HfBi2Sb (space group Cmc21, #36)
functional: PET-OMat-S (machine-learned potential)
transverse speed of sound in a polycrystal: 1.611 km/s
elastic Debye temperature: 178.5 K

Nb2Cr3Co (space group R-3m, #166), nickel-on-cobalt substitution, 1 in 4
functional: r2SCAN meta-GGA
lattice constant a: 4.741 Å
lattice constant c: 12.38 Å
mean distance from the doped site to its 6 nearest neighbours: 2.484 Å
change in volume per atom: 0.095 %

HfSn2Se6, scandium-on-hafnium substitution in a sheet, 1 in 4
functional: DFT (PBEsol)
substitution energy: 0.1 eV

HfRu2FeC (space group P4/mmm, #123)
functional: DFT (PBEsol)
lattice constant a: 4.031 Å
lattice constant c: 3.822 Å

LaRuIn5 (space group P4/mmm, #123), neutral ruthenium monovacancy, 28-atom cell
functional: optB88-vdW
density of states within about 0.4 eV of the Fermi level: 0.417 states/eV per atom

Mg3LaY2Ir3 (space group Amm2), (010) surface, 6.3 Å film
functional: r2SCAN meta-GGA
density of states within about 0.2 eV of the Fermi level: 0.516 states/eV per atom

Sc3CrS6 (space group R-3, #148)
functional: MACE-MPA-0 (machine-learned potential)
bulk modulus: 61 GPa

AgSn2Bi(001) slab (space group Cmcm, #63), 4.3 Å film
functional: DFT (PBEsol)
surface energy: 0.5 J/m²

CoSn2 (space group I4/mcm, #140), gold-on-cobalt substitution, 1 in 8
functional: DFT (PBEsol)
substitution energy: 0.5 eV

ordered Y2Se1.5S0.5Te (space group C2, #5)
functional: LAK
remark: doubtful: it includes the strain energy of another functional's geometry
formation energy: -2.0 eV per atom

V3Al (space group Pm-3n, #223), indium-on-aluminum substitution, 25% In
functional: PBEsol+DMFT
largest lasting moment of a d shell in the paramagnet: 0.404 μB
largest instantaneous moment of a d shell: 1.951 μB

Pt3Zn2(10-11) slab (space group R-3m, #166), 9.7 Å film
functional: BEEF-vdW
theoretical band gap: 0.0 eV